Ag2AuF (space group R3m)
functional: r²SCAN
average atomic basin volume of silver from Bader analysis: 16.0 Å³
average atomic basin volume of gold from Bader analysis: 18.6 Å³
average atomic basin volume of fluorine from Bader analysis: 11.2 Å³

LaNiCuGa2 (space group P4/nmm, no. 129)
functional: r²SCAN
Ni quadrupolar coupling constant CQ (absolute value): 3.62 MHz
highest Ni NQR frequency: 1.81 MHz
electric field gradient (EFG) Vzz at copper nuclei: 1.64 ×10²¹ V/m²
Cu-site field-gradient asymmetry parameter: 0.00
Cu quadrupolar coupling constant CQ (absolute value): 8.72 MHz
highest Cu NQR frequency: 4.36 MHz

Ni2RuIrAl4 (space group R-3m)
functional: r²SCAN
volume dependence of the magnetic moment, ∂ln m/∂ln V: 5.87
bulk modulus: 200 GPa

lithium nickel borate (space group P-1, no. 2)
functional: r2SCAN+U
m*_DOS (electrons): 12 m_e
conduction band effective density of states Nc at 300 K: 1.1e+21 per cm³
E(next same-spin CB) − E(lowest CB): 0.03 eV
hole effective mass: 4.6 m_e
valence-band density-of-states effective mass: 7.9 m_e
NV (300 K): 5.6e+20 per cm³

Ca4Pd3Sb8 (space group P-4m2, no. 115)
functional: r2SCAN+rVV10
spectral width of the indefinite-permittivity range: 0.00 eV
avg. Im ε_inter for λ from 800 to 2500 nm: 38

Th2Cd3Sn3 (space group Pmmm, no. 47)
functional: r²SCAN
ρλ product along the least favorable axis: 16.1 ×10⁻¹⁶ Ω m²

CaLaON (space group R3m)
functional: r²SCAN
number of electrons in occupied 2p states per N atom: 4.2
band center ε_2p − E_VBM of occupied N states: -0.43 eV

LiAu(IO3)4 (space group P-1, no. 2)
functional: r2SCAN+rVV10
E_f: -0.49 eV/atom

Ba3CeZrS6 (space group R-3c, no. 167)
functional: HSE06
calculated direct band gap: 0.83 eV

YSc4Ga5 (space group P4/mmm, no. 123)
functional: r²SCAN
average atomic basin volume of yttrium from Bader analysis: 17.0 Å³
average atomic basin volume of scandium from Bader analysis: 12.3 Å³
average atomic basin volume of gallium from Bader analysis: 25.6 Å³

YScAuIn (space group F-43m, no. 216)
functional: r²SCAN
Y 4d partial density of states at the Fermi level per eV per Y atom: 0.66
Sc 3d partial density of states at the Fermi level per eV per Sc atom: 0.98
Au 5d partial density of states at the Fermi level per eV per Au atom: 0.10
In 5s partial density of states at the Fermi level per eV per In atom: 0.022
In 5p partial density of states at the Fermi level per eV per In atom: 0.19

SrZrV2O8 (space group P-3m1, no. 164)
functional: HSE06
calculated VBM–CBM gap: 4.56 eV

EuNb8O14 (space group Pbam, no. 55)
functional: r²SCAN
net magnetization: 0.29 T
spin polarization at the Fermi level: 64 %

ScPd15Zn4 (space group P4/mmm, no. 123)
functional: r²SCAN
ε2^inter(0.5 eV): 128
ε2^inter(0.75 eV): 53
ε2^inter(1 eV): 26
ε2^inter(1.25 eV): 19
ε2^inter(1.5 eV): 18
ε2^inter(2 eV): 21

C16H22N8O (space group C2, no. 5)
functional: r2SCAN+rVV10
calculated VBM–CBM gap: 3.36 eV

NiPt (space group Pmmn, no. 59)
functional: r²SCAN
remark: metallic, and in good metals electrons carry most of the heat
K/G: 3.04
longitudinal acoustic velocity: 4.56 km s⁻¹
transverse sound velocity: 2.18 km s⁻¹
average sound velocity: 2.45 km s⁻¹
Debye temperature: 309 K
κph,min: 0.89 W/(m·K)